DFT results

[Al(C6H5O)(H2O)5]2+ cation in aqueous media, octahedral, singlet, ligand bound by 1 phenolic O; ligand, in any protonation state: phenolate | ωB97M-V/SMD//B3LYP-D4 with no outer waters | Wiberg bond order from Al to the ligand's phenolic O 0.54 | lowest Al–O(H2O) WBI 0.34 | maximum Al–OH₂ Wiberg bond index 0.36